Calculated properties

According to r2SCAN meta-GGA, LaNbO4 in I41/a, #88 has an enthalpy of formation of -3.49 eV per atom.
According to DFT (PBEsol), Zr2Ag3PdSn2 in Pn-3m, #224 has an enthalpy of formation of -0.26 eV per atom.
At the HSE06 hybrid DFT level, In2B2As3Sb in Cm, #8 (remark: doubtful: it includes the strain energy of another functional's geometry) shows an enthalpy of formation of 0.13 eV per atom.
According to DFT (PBEsol), Hg8S6TeSe in Pm, #6 has an enthalpy of formation of -0.21 eV per atom.
At the r2SCAN+D3(BJ) level, TiBr2I in Ama2 shows an enthalpy of formation of -1.48 eV per atom.
According to PET-MAD-S 1.6 (machine-learned potential), ZrGeSSe3 in P1, #1 (remark: doubtful: it includes the strain energy of another functional's geometry) has an enthalpy of formation of -0.85 eV per atom.
According to r2SCAN+SOC, HfTiBi in Pnma, #62 (remark: doubtful: it includes the strain energy of another functional's geometry) has an enthalpy of formation of -0.17 eV per atom.
According to SCAN, RuCo2Ni3Al6 in Pmm2, #25 (remark: doubtful: it includes the strain energy of another functional's geometry) has an enthalpy of formation of -0.78 eV per atom.
At the r2SCAN meta-GGA level, AlMg2SbO6 in R3 shows an enthalpy of formation of -2.59 eV per atom.
According to HSE06 hybrid DFT, YScNb3C4 in Cm, #8 (remark: doubtful: it includes the strain energy of another functional's geometry) has an enthalpy of formation of -0.71 eV per atom.
According to r2SCAN meta-GGA, MgCd3Zn2Se6 in Cm, #8 has an enthalpy of formation of -0.88 eV per atom.
At the optB88-vdW level, TaWN2 in Pc (remark: doubtful: it includes the strain energy of another functional's geometry) shows an enthalpy of formation of -0.81 eV per atom.
At the DFT (PBEsol) level, Ga7N3SbAs3 in R3 shows an enthalpy of formation of -0.19 eV per atom.
According to DFT (PBEsol), BaPdNiZn in R3m, #160 has an enthalpy of formation of -0.32 eV per atom.
At the r2SCAN meta-GGA level, Pt4NiPd3Au4Ga4 in I4mm, #107 shows an enthalpy of formation of -0.38 eV per atom.
According to vdW-DF2, Li2Ba2BiSb in Imma, #74 (remark: doubtful: it includes the strain energy of another functional's geometry) has an enthalpy of formation of -0.97 eV per atom.
At the DFT-LDA level, SrCaSO in I41md, #109 (remark: doubtful: it includes the strain energy of another functional's geometry) shows an enthalpy of formation of -2.57 eV per atom.
At the BEEF-vdW level, Hf3Zn3N in Fd-3m (remark: doubtful: it includes the strain energy of another functional's geometry) shows an enthalpy of formation of -0.67 eV per atom.
At the WC level, wadsleyite (Mg2SiO4) in Imma (remark: doubtful: it includes the strain energy of another functional's geometry) shows an enthalpy of formation of -2.85 eV per atom. Experimentally, it has a formation enthalpy of -2142 kJ/mol (β, 298 K).
At the HSE06 hybrid DFT level, CaZrO3 in R-3, #148 shows an enthalpy of formation of -3.42 eV per atom. Experiment gives CaZrO3 (perovskite, Pnma) a formation enthalpy of -1766.9 kJ/mol, or -3.6625 eV/atom (298.15 K).
At the rev-vdW-DF2 level, Mo3Ga4 in Immm, #71 (remark: doubtful: it includes the strain energy of another functional's geometry) shows an enthalpy of formation of 0.10 eV per atom.
According to TPSS, RbK2Cl3 in Immm, #71 (remark: doubtful: it includes the strain energy of another functional's geometry) has an enthalpy of formation of -1.99 eV per atom.
According to r2SCAN meta-GGA, AgHg3BiO6 in R-3c, #167 has an enthalpy of formation of -0.52 eV per atom.
According to revTPSS, K2SiAsP in Ima2, #46 has an enthalpy of formation of -0.52 eV per atom.